Formula & Symmetry & System & observed & Method & Remark & Result \\
\hline
Mo2Pt3Pd & Pmm2 & +2% biaxial strain in the (001) plane & - & DFT-PBE & - & calculated band gap E_g 0.00 eV \\
ordered W0.5Mo0.5O2 & Cm, No. 8 & at 4 GPa & - & PBE+D3(BJ) & - & cell length a 9.663 Å; lattice parameter b 2.812 Å; cell length c 4.870 Å; mass density 8.753 g/cm³; average nearest-neighbour interatomic distance 2.029 Å; shortest Mo–X distance (X in the first shell) 2.038 Å \\
CuSnO2 & P4mm & +1.5% uniaxial strain along [100] & - & DFT (LDA) & - & cell volume per atom 14.6 A^3/atom \\
indium(II) sulfide & Pnnm, No. 58 & initial structure: P21/c & - & MACE-MPA-0 (machine-learned potential) & - & total-energy difference E − E_Pnnm 0.00 meV per atom \\
Ga4AlAs2Sb3 & R3m, No. 160 & - & - & DFT-PBE & - & formation energy from the elements -0.21 eV per atom \\
GaAlO3 & Cm, No. 8 & (001) plane strained biaxially by -0.75% & - & PET-OMat-S (machine-learned potential) & - & cell volume per atom 10.2 A^3/atom \\
TiSn3Se8 & P2/m, No. 10 & (100) plane strained biaxially by +2.25% & - & r2SCAN+D3(BJ) & - & calculated band gap E_g 0.00 eV \\
PdCuSn2 & P-3m1, No. 164 & - & - & DFT-PBE & doubtful: it includes the strain energy of another functional's geometry & formation energy from the elements -0.26 eV per atom \\
Sn3SSeTe & P3m1, No. 156 & - & - & DFT (LDA) & - & formation energy from the elements -0.41 eV per atom \\
PdNiSi2 & Pmn21 & - & - & DFT (LDA) & - & mean density of states in a window of roughly ±0.2 eV centred on E_F 0.291 states/eV per atom \\
germanium(IV) selenide & Ibam, No. 72 & keeping the SiSe2 lattice & unstrained GeSe2 (P21/c): band gap = 2.5 eV (crystalline) & HSE06@PBE & - & calculated minimum vertical band gap 1.871 eV \\
Ir2PdNiSi4 & Pm & - & - & SCAN & doubtful: it includes the strain energy of another functional's geometry & formation energy from the elements -0.66 eV per atom \\
Sb2SeTe2 & - & 2D sheet, ε_xx = +3%, other strain components zero, x ∥ shortest lattice vector & - & HSE06@PBE & - & calculated band gap E_g 0.82 eV \\
CaLaAl8 & Cmmm, No. 65 & - & - & DFT-PBE & - & mean density of states in a window of roughly ±0.2 eV centred on E_F 0.476 states/eV per atom \\
ordered Zr0.75Ti0.25Zn2 & R3m, No. 160 & [0001] axis strained uniaxially by +0.75% & - & CHGNet 0.3.0 (machine-learned potential) & - & cell volume per atom 16.6 A^3/atom \\
In2GaSb3N6 & Cm, No. 8 & - & - & DFT-PBEsol & - & calculated minimum vertical band gap 0.829 eV \\
B6P & R-3m & +1% biaxial strain in the (10-10) plane & unstrained B6P (R-3m): refractive index = 2.8 (at 589 nm, in the basal plane, 300 K) & DFT-PBEsol & - & lowest optical phonon frequency at Γ (imaginary shown as negative) 323.3 cm-1; mean electronic dielectric constant ε_∞ 7.623; directionally averaged long-wavelength refractive index 2.761 \\
Pb4S2SeTe & P2/m, No. 10 & (001) plane strained biaxially by -0.5% & - & PET-MAD-S 1.6 (machine-learned potential) & - & cell volume per atom 29.4 A^3/atom \\
In8TeSSe6 & R3m & -2% biaxial strain in the (0001) plane & - & r2SCAN+D3(BJ) & - & directionally averaged hole effective mass (harmonic mean) 0.265 m_e \\
HgZnCl4 & - & sheet & - & HSE06@PBE & - & calculated minimum vertical band gap 3.763 eV \\
Ta3Nb3AsP5 & Cm, No. 8 & [001] axis strained uniaxially by -3.6% & - & DFT-PBEsol & - & strain-induced change in total energy 16.26 meV per atom; uniaxial stress (tension positive) -9.186 GPa \\
YAl3O6 & C2/m, No. 12 & (001) plane strained biaxially by +1.5% & - & MACE-MPA-0 (machine-learned potential) & - & strain-induced change in total energy 5.285 meV per atom; average in-plane normal stress (+ tensile, − compressive) 4.767 GPa \\
GeInSb3Te7 & P3m1, No. 156 & - & - & DFT-PBE & doubtful: it includes the strain energy of another functional's geometry & formation energy from the elements -0.14 eV per atom \\
Na9Si4 & Cmcm, No. 63 & - & - & DFT-PBEsol & - & formation energy from the elements 0.07 eV per atom \\